Simulation summary

Task: estimate the DFT-r2SCAN result for tetragonal In6SnBi intermetallic (No. 123).
Answer: reflectance at 450 nm 84 %, reflectance at 550 nm 85 %, reflectance at 633 nm 84 % and reflectance at 650 nm 84 %

Q: What does DFT-r2SCAN give for tetragonal lanthanum nickel palladium arsenide (La2NiPd3As4) (No. 115)?
A: The reflectance at 450 nm is 45 %, the reflectance at 550 nm is 45 %, the reflectance at 633 nm is 43 % and the reflectance at 650 nm is 43 %.

Task: estimate the DFT-r2SCAN result for Ta4FeNi (I422).
Answer: reflectance at 450 nm 58 %, reflectance at 550 nm 59 %, reflectance at 633 nm 59 % and reflectance at 650 nm 59 %

Task: estimate the DFT-r2SCAN result for tetragonal ScCuAg2 intermetallic (No. 119).
Answer: reflectance at 450 nm 43 %, reflectance at 550 nm 47 %, reflectance at 633 nm 55 % and reflectance at 650 nm 56 %

Task: estimate the DFT-r2SCAN result for orthorhombic ZrTiPd4 intermetallic (No. 63).
Answer: reflectance at 450 nm 52 %, reflectance at 550 nm 49 %, reflectance at 633 nm 50 % and reflectance at 650 nm 51 %

Task: estimate the DFT-r2SCAN result for tetragonal strontium platinum zinc germanide (Sr2PtZn3Ge4) (No. 115).
Answer: reflectance at 450 nm 52 %, reflectance at 550 nm 43 %, reflectance at 633 nm 49 % and reflectance at 650 nm 51 %

Task: estimate the DFT-r2SCAN result for Sc4Rh2PdGa (R-3m).
Answer: reflectance at 450 nm 31 %, reflectance at 550 nm 33 %, reflectance at 633 nm 44 % and reflectance at 650 nm 48 %

Q: What does r²SCAN+rVV10 give for monoclinic lanthanum bismuth nitride (La4Bi3N2) (No. 12)?
A: The reflectance at 450 nm is 33 %, the reflectance at 550 nm is 33 %, the reflectance at 633 nm is 32 % and the reflectance at 650 nm is 31 %.

Task: estimate the DFT-r2SCAN result for hexagonal SmZnGa intermetallic (No. 194).
Answer: reflectance at 450 nm 36 %, reflectance at 550 nm 42 %, reflectance at 633 nm 48 % and reflectance at 650 nm 50 %

Task: estimate the DFT-r2SCAN result for monoclinic palladium platinum antimonide (Pd3Pt2Sb2) (No. 12).
Answer: reflectance at 450 nm 52 %, reflectance at 550 nm 55 %, reflectance at 633 nm 56 % and reflectance at 650 nm 57 %

Task: estimate the DFT-r2SCAN result for monoclinic scandium hafnium niobium nitride (Sc2HfNbN4) (No. 10).
Answer: reflectance at 450 nm 22 %, reflectance at 550 nm 67 %, reflectance at 633 nm 76 % and reflectance at 650 nm 77 %

Task: estimate the DFT-r2SCAN result for orthorhombic ScNiAl4 intermetallic (No. 63).
Answer: reflectance at 450 nm 59 %, reflectance at 550 nm 59 %, reflectance at 633 nm 59 % and reflectance at 650 nm 59 %

Q: What does DFT-r2SCAN give for tetragonal lutetium gallium oxide (Lu5Ga3O) (No. 140)?
A: The reflectance at 450 nm is 47 %, the reflectance at 550 nm is 59 %, the reflectance at 633 nm is 62 % and the reflectance at 650 nm is 62 %.

Q: What does DFT-r2SCAN give for rhombohedral YAu3Al7 intermetallic (No. 167)?
A: The reflectance at 450 nm is 58 %, the reflectance at 550 nm is 58 %, the reflectance at 633 nm is 59 % and the reflectance at 650 nm is 58 %.

Q: What does DFT-r2SCAN give for tetragonal MnCu4Au5 intermetallic (No. 123)?
A: The reflectance at 450 nm is 54 %, the reflectance at 550 nm is 64 %, the reflectance at 633 nm is 73 % and the reflectance at 650 nm is 75 %.

Task: estimate the DFT-r2SCAN result for orthorhombic Y2Ru2In intermetallic (No. 71).
Answer: reflectance at 450 nm 52 %, reflectance at 550 nm 53 %, reflectance at 633 nm 52 % and reflectance at 650 nm 52 %

Task: estimate the DFT-r2SCAN result for La3Si2 (Immm).
Answer: reflectance at 450 nm 46 %, reflectance at 550 nm 48 %, reflectance at 633 nm 52 % and reflectance at 650 nm 53 %

Task: estimate the DFT-r2SCAN result for monoclinic LaCuAu2 intermetallic (No. 15).
Answer: reflectance at 450 nm 43 %, reflectance at 550 nm 48 %, reflectance at 633 nm 51 % and reflectance at 650 nm 51 %

Q: What does DFT-r2SCAN give for hexagonal Ca3AgAl3Sn2 intermetallic (No. 189)?
A: The reflectance at 450 nm is 56 %, the reflectance at 550 nm is 58 %, the reflectance at 633 nm is 61 % and the reflectance at 650 nm is 60 %.

Q: What does DFT-r2SCAN give for orthorhombic titanium molybdenum silicide (Ti2Mo4Si5) (No. 72)?
A: The reflectance at 450 nm is 49 %, the reflectance at 550 nm is 50 %, the reflectance at 633 nm is 53 % and the reflectance at 650 nm is 54 %.

Task: estimate the DFT-r2SCAN result for Mg2Pd5As (Pbam).
Answer: reflectance at 450 nm 55 %, reflectance at 550 nm 60 %, reflectance at 633 nm 60 % and reflectance at 650 nm 61 %

Task: estimate the DFT-r2SCAN result for monoclinic ScNb5Ru6 intermetallic (No. 10).
Answer: reflectance at 450 nm 59 %, reflectance at 550 nm 58 %, reflectance at 633 nm 55 % and reflectance at 650 nm 55 %

Task: estimate the DFT-r2SCAN result for tetragonal yttrium iridium copper germanide (Y2Ir4CuGe3) (No. 115).
Answer: reflectance at 450 nm 51 %, reflectance at 550 nm 50 %, reflectance at 633 nm 59 % and reflectance at 650 nm 59 %

Task: estimate the DFT-r2SCAN result for monoclinic Y3Zn2In4 intermetallic (No. 12).
Answer: reflectance at 450 nm 52 %, reflectance at 550 nm 50 %, reflectance at 633 nm 49 % and reflectance at 650 nm 49 %